Computed values

| Compound | Case | Method | Remark | Result |
|---|---|---|---|---|
| first transition state in the aqueous cleavage of the Si-O bond of Si(OH)3-OTi(OH)3 (a cluster model of a silicate of Ti) by water (helped by H3PO4) | 3 further explicit waters, etchant at 1 mol/L, associative path; at this point: Si-O forms and 2 H transfers | B3LYP-D4/C-PCM | - | d(Si–O) for the bond to the leaving group 1.676 Å; imaginary frequency (absolute value) 213 cm⁻¹; d(Si–O) of the forming bond 1.772 Å; ∠(incoming group···central atom–leaving group) 89 deg |
| m-hafnium(IV) oxide | silicon dopant on a hafnium site adjacent to an oxygen vacancy, O site surrounded by 3 Hf atoms averaging 2.08 Å away, m_tot(q = +1) = 1 μB, m_tot(q = 0) = 0 μB, q = 0 not in its ground-state configuration | HSE06 | one charge is never the lowest (negative U); such values missed their lab check | Franck–Condon energy E_FC in final charge state +1, from the ground-state geometry of initial charge state 0 1.76 eV; Huang–Rhys factor on the q = +1 potential energy surface, starting from the q = 0 structure 51; ħΩ (charge +1, +1/0 configuration coordinate) 31 meV; Franck–Condon energy E_FC in final charge state 0, from the ground-state geometry of initial charge state +1 1.14 eV; Huang–Rhys factor on the q = 0 potential energy surface, starting from the q = +1 structure 34; ħΩ (charge 0, +1/0 configuration coordinate) 28 meV |